Simulation summary

r2SCAN meta-GGA predicts that Tl2PdF4 (space group C2/m) has an effective mass of electrons along the crystallographic b axis of 1.8 mₑ, an electron effective mass m_e* at 9° from c of 2.5 mₑ and an electron eff. mass (9° off the (100) normal) of 32 mₑ. r2SCAN+U gives ZnNi9O10 (space group P-1) an electron effective mass along a direction 7° from [10−1] of 0.35 mₑ and an electron effective mass perpendicular to that direction of 0.34 mₑ. r2SCAN+U gives LaNiF5 (space group C2/c) an effective mass of electrons along the crystallographic b axis of 10 mₑ. r2SCAN meta-GGA gives FrEuO2 (space group P63/mmc) a m_e* (∥ ab) of 4.0 mₑ and an electron effective mass along the c axis of 4.5 mₑ.